Computed values

Formula & Space group & System & Theory & Remark & Result \\
\hline
orthorhombic Fr$_4$Au$_4$Se$_3$S & Imm2, No. 44 & at 1.5 GPa & HSE06 & - & computed energy gap 2.5 eV \\
Sc2ZrPd3 & P4/mmm & - & r²SCAN & - & density of electronic states g(E) within roughly 0.2 eV on either side of the Fermi level 0.835 states/eV per atom; direction-averaged Drude plasma frequency 5.668 eV; unscreened plasma energy in the basal plane 6.044 eV; intraband plasma energy for polarisation parallel to the c axis 4.831 eV; bulk resistivity × MFP, directional mean 8.184 10⁻¹⁶ Ω m²; resistivity–mean free path product in the basal plane 7.340 10⁻¹⁶ Ω m² \\
tetragonal AgScTe$_2$ & P$\bar{4}$m2, No. 115 & - & GGA-PBEsol & - & isotropic shear modulus μ (Hill approximation) 5.74 GPa; VRH Young's modulus 16.53 GPa; stiffness matrix element C11 59.46 GPa; stiffness matrix element C12 38.69 GPa; stiffness matrix element C13 41.26 GPa \\
orthorhombic HfIrRhNi & Pmmm, No. 47 & - & SevenNet-l3i5 (machine-learned potential) & - & bulk elastic modulus 207 GPa \\
Zr3Ti3Te4 & Amm2 & -1% uniaxial strain along [100] & rVV10 & - & computed energy gap 0.0 eV \\
tetragonal PdNiGe & P4/nmm, No. 129 & uniaxial ε_[110] = +1.5%, ε$_⊥$ = 0 & PET-OMat-S (machine-learned potential) & without LO-TO splitting & highest optical phonon frequency at Γ 280 cm^-1 \\
tetragonal Ti$_2$TaN$_3$ & I4/mmm, No. 139 & - & PET-OMAD-S (machine-learned potential) & - & stiffness matrix element C44 97.73 GPa; ν (Hill average) 0.283; longitudinal sound speed in the polycrystalline material 7.164 km/s; polycrystalline shear wave velocity 3.943 km/s; Debye temperature from elastic wave velocities 612.9 K \\
trigonal MgCd$_7$SSe$_7$ & P3m1, No. 156 & (0001) biaxial strain, ε = -1.5% & r²SCAN & - & lowest zone-centre optic mode frequency (negative when imaginary) 17.04 cm^-1 \\